DFT results

According to DD-RSH-CAM, Na on Al's site in InAl7N8 (space group Cm) (an ordered alloy, on the 2a site with 4 N neighbours at a mean 1.91 Å) has an emission width at 300 K (electron capture at charge -1) of 0.55 eV.

At the hybrid DFT (HSE06) level, Mn on the C site in zinc-blende carborundum (remark: this method missed its lab check on levels) shows an emission width at 300 K (hole capture at charge +1) of 0.51 eV.